Simulation summary

Calculations on Pb3CdI2Cl6 in C2/m, No. 12 with r²SCAN+rVV10 yield a V/N of 33.0 Å^3/atom.
With DFT-r2SCAN, we obtain for La12Cr5C15 in P-62m a V/N of 17.8 Å^3/atom.
With DFT-r2SCAN, we obtain for Ba4GaGe3 in Pmm2, No. 25 a V/N of 33.7 Å^3/atom.
With DFT-r2SCAN, we obtain for Hf2SnP in P63/mmc, No. 194 a V/N of 20.5 Å^3/atom.
With DFT-r2SCAN, we obtain for Ti6GaSb2 in P-62m, No. 189 a V/N of 18.1 Å^3/atom.
With r²SCAN+rVV10, we obtain for CsAgCuCl4 in P21/m a V/N of 26.3 Å^3/atom.
Calculations on Mg2Ga3 in P4/mbm with DFT-r2SCAN yield a V/N of 18.9 Å^3/atom.
Calculations on C12H11BrO2 in P21 with r²SCAN+rVV10 yield a V/N of 10.1 Å^3/atom.
With r²SCAN+rVV10, we obtain for TbTmS2Cl2 in Pmm2, No. 25 a V/N of 26.1 Å^3/atom.
With DFT-r2SCAN, we obtain for Sr8RhPt2 in C2/m a V/N of 39.0 Å^3/atom.
With DFT-r2SCAN, we obtain for Li2SiF6 in P42/mnm, No. 136 a V/N of 9.4 Å^3/atom.
Calculations on CsAgMgTe2 in I-4m2 with r²SCAN+rVV10 yield a V/N of 32.9 Å^3/atom.
Calculations on GdMnSi in P4/nmm, No. 129 with DFT-r2SCAN yield a V/N of 19.7 Å^3/atom.
With DFT-r2SCAN, we obtain for Cu2CrTe3 in C2/m, No. 12 a V/N of 23.5 Å^3/atom.
With DFT-r2SCAN, we obtain for Pd6Sn2Te in P-62m, No. 189 a V/N of 17.3 Å^3/atom.
Calculations on Pa2SnS6 in C2/c with r²SCAN+rVV10 yield a V/N of 28.2 Å^3/atom.
Calculations on Fr3OsO4 in I4/mmm with DFT-r2SCAN yield a V/N of 24.7 Å^3/atom.
Calculations on CaIrSiO6 in P-31c, No. 163 with DFT-r2SCAN yield a V/N of 11.7 Å^3/atom.
Calculations on Hf3Ir2Ga3 in P-62m, No. 189 with DFT-r2SCAN yield a V/N of 17.9 Å^3/atom.
With r²SCAN+rVV10, we obtain for SnAs4Se7 in P-3m1, No. 164 a V/N of 23.6 Å^3/atom.
Calculations on MgTi4InC2 in P-6m2 with DFT-r2SCAN yield a V/N of 15.3 Å^3/atom.
Calculations on Zr4Ru5In in P4/mmm, No. 123 with DFT-r2SCAN yield a V/N of 17.2 Å^3/atom.
Calculations on CaLaCo4 in R3m, No. 160 with DFT-r2SCAN yield a V/N of 16.5 Å^3/atom.
With DFT-r2SCAN, we obtain for Ti4Zn2CN in P-3m1, No. 164 a V/N of 13.3 Å^3/atom.
Calculations on YScSn in I4/mmm, No. 139 with DFT-r2SCAN yield a V/N of 26.6 Å^3/atom.
With DFT-r2SCAN, we obtain for Sc6PtZn3 in P21/m, No. 11 a V/N of 19.4 Å^3/atom.
Calculations on SrPbSn2Se4 in P2/m, No. 10 with r²SCAN+rVV10 yield a V/N of 28.5 Å^3/atom.
With DFT-r2SCAN, we obtain for Pd8PtAu3 in P-1 a V/N of 15.6 Å^3/atom.
Calculations on GaRhMoO6 in P42nm, No. 102 with DFT-r2SCAN yield a V/N of 10.5 Å^3/atom.
With DFT-r2SCAN, we obtain for Ce3Rh2 in R-3, No. 148 a V/N of 24.7 Å^3/atom.
With r²SCAN+rVV10, we obtain for Rb4Pa3USe8 in R-3m, No. 166 a V/N of 30.8 Å^3/atom.
With DFT-r2SCAN, we obtain for La2Mg4CoIr in Amm2 a V/N of 23.1 Å^3/atom.